Computed values

Ge on Ga's site with added H near the interface of SiO2 on the polar faces of GaN, SiO$_2$/GaN interface 1, gallium-polar (0001) orientation of the GaN, 3.2 Å into the GaN by DFT-HSE06 (remark: one site in one model; not checked against measurements) → passivation energy referenced to molecular H$_2$ (negative = exothermic, E$_F$ at mid-gap of GaN) 0.70 eV
a Si dangling bond (backed by three C) near the interface of nitrided SiO2 on the polar faces of 4H-SiC, 0.7 Å into the 4H-SiC from interface 1, the Si face, (0001), of 4H-SiC against nitrided SiO2, total charge 0, reaction: Si-H → H in one of that atom's back bonds by RPBE + transition-state theory with a kT/h prefactor (remark: one path at one site in one model; the same calculation in HSE06 missed its lab check) → log10(k$_f$/s⁻¹) with zero-point energy correction at 125 °C -26.9, log10(k$_f$/s⁻¹) with zero-point energy correction at 400 °C -10.4
model 2 of the SiO$_2$/Si(111) interface, O atom (bonded to 2 Si at 1.62 to 1.65 Å with an angle of 139°; 4.0 Å from the defect's centre; at the interface) at a Si dangling bond (backed by three Si, a centre of the Pb family) (charge +1; 2.0 Å into the Si from the interface) in a stack by DFT-HSE06 (remark: one small model of the interface) → net charge on O from ground-state IAO population analysis -0.90 e
amorphous ternary oxide containing indium and zinc in a mole ratio of 1 to 5, O atom (bonded to 3 In and 1 Zn; 2.84 Å from the defect) at an O vacancy (charge 0; the missing O was bonded to 2 In and 2 Zn; nearest metals Zn at 1.7 Å, In at 1.9 Å, In at 2.3 Å, Zn at 2.3 Å and Zn at 2.9 Å) by DFT-r2SCAN (remark: not checked against measurements; a learned potential made the glass; it may ionize in a larger cell; with the core hole its sign may differ) → initial-state O 1s core-level shift (CLS) from the mean O binding energy in the defect-free film -0.04 eV, initial-state chemical shift of the O 1s XPS binding energy from the same atom's defect-free value 0.19 eV
Si(100)-(2×1), with one F on each dimer atom, Si atom (in C2H8NSi; bonded to 2 H and N, and to F of the surface) of reacted SiH3(NMe2) (split into C2H8FNSi (with F from the slab, with no bond to the surface) and H (on Si)), coverage 0.85 per nm² by HSE06 ΔSCF on r2SCAN+rVV10 geometries (remark: its lab check passed, but had no case like this; other products may be lower) → Si 2p3/2 core-level binding energy (CLBE, from the surface's pre-adsorption vacuum level, aligned to one measured peak) 107.42 eV, Si 2p3/2 binding energy shift relative to the substrate peak 1.70 eV
4H-SiC (P63mc), Ge on C's site, 4H polytype, hexagonal (h) C site, charge +2, 2 unpaired electrons by PBEsol (partly with r2SCAN force constants) + T-matrix (remark: not checked against measurements; the defect's scattering is probably a little low; a charged defect's resonance can depend on the cell's size; leaves out scattering by the defect's spin or reorientation; rough, as its electronic state depends on the k-points; the force constants are rough; sensitive to a small gap between the defect's levels) → f$_{res}$,min from the phonon scattering phase shifts, sharp or broad resonance 3.0 THz
rutile SnO$_2$ (P4$_2$/mnm, #136), mercury substitutional on tin (HgSn), spin magnetic moments of 1 and 2 μB in charge states +1 and 0, respectively by HISS (remark: such values missed their lab check) → energy released on relaxing charge state +1 from the equilibrium geometry of charge state 0 to its own 0.92 eV, Huang–Rhys factor in charge state +1, starting from the geometry of charge state 0 17, effective mode energy in charge state +1, one-dimensional +1/0 configuration coordinate 47 meV, energy released on relaxing charge state 0 from the equilibrium geometry of charge state +1 to its own 1.12 eV, Huang–Rhys factor in charge state 0, starting from the geometry of charge state +1 22, effective mode energy in charge state 0, one-dimensional +1/0 configuration coordinate 47 meV
bulk LaCl3 (P63/m), etch reaction LaCl3(s) + SMe2(g) → LaCl3(SMe2)(g) by r2SCAN+rVV10 → overall reaction energy, normalised to the number of atoms removed 2.38 eV